Simulation summary

We ran PBEsol on ScAu5 (space group C2/m) (remark: without LO-TO splitting) and found that its highest-frequency Γ mode without LO–TO splitting is 212 cm-1.
When the (100) facet of tetragonal Sn₂In₂Ag (space group I4mm) (13.0 Å thick) is calculated with HISS, the electron work function is 4.10 eV.
We ran r2SCAN on VFePt2 (space group Pmmn) (remark: doubtful) and found that its magnetic moment is 0.42 Bohr magnetons per atom.
When the (11-20) facet of trigonal NaKGe₂As₂ (space group P3m1) (5.7 Å thick) is calculated with TASK, the VBM depth below vacuum is 3.19 eV.
When trigonal In₂CuAgNi₂ (space group P3m1) is calculated with PBEsol, the volume is 14.8 Å³ per atom.
We ran HSE06 on scheelite-type ZrGeO₄ and found that its theoretical max. energy gap near EF is 5.793 eV and its theoretical ε(lowest unoccupied) − ε(highest occupied) is 5.793 eV.
We ran r2SCAN+rVV10 on monoclinic MoTaS₃Te (space group P2/m) and found that its volume is 20.4 Å³ per atom.
When tetragonal PtMo₄Ta₅ (space group P4/mmm) is calculated with r2SCAN+SOC (remark: doubtful: it includes the strain energy of another functional's geometry), the formation energy is -0.29 eV atom⁻¹.
When the (010) facet of orthorhombic MoW₂Ta₃ (space group Cmmm) (20.3 Å thick) is calculated with TASK, the D(E) averaged from about 0.2 eV below to about 0.2 eV above EF is 0.723 states/eV per atom.
When Y3PAs2 (space group C2/m) is calculated with BEEF-vdW, the D(E) averaged from about 0.4 eV below to about 0.4 eV above EF is 0.117 states/eV per atom.
When a neutral O vacancy (site 3 of 4) in Lu2Si2O7 (space group P21/c) (44-atom cell, from the pure elements) is calculated with r2SCAN, the formation enthalpy is 6.41 eV.
When the (001) facet of triclinic NaSO₄ (space group P-1) (11.5 Å thick) is calculated with PBEsol, the E_surf is 0.21 J/m².
We ran PBEsol on a silver-for-iron substitution (AgFe) in cubic AlFeCo₂ (space group Fm-3m) (1 out of 8) and found that its D(E) averaged from about 0.4 eV below to about 0.4 eV above EF is 0.523 states/eV per atom, its spin polarization near EF is -6.45 %, its net spin magnetisation per cell is 33.95 μ_B and its largest atomic spin magnetic moment is 2.745 μ_B.
When a niobium-for-titanium substitution (NbTi) (6-fold site) in cubic NiTi₂ (space group Fd-3m) (1 out of 16) is calculated with r2SCAN+rVV10, the substitution energy E_sub is 0.56 eV.
When the (10-10) facet of hexagonal Mn₃Ti₂Si (space group P6₃/mmc) (4.1 Å thick) is calculated with r2SCAN (remark: doubtful), the magnetic moment is 1.20 Bohr magnetons per atom.
We ran PET-OMat-S (machine-learned potential) on Sr3Au2Sn2 (space group C2/m) and found that its wavenumber of the lowest-lying optical phonon at the Brillouin zone centre (negative if imaginary) is 52.76 cm-1.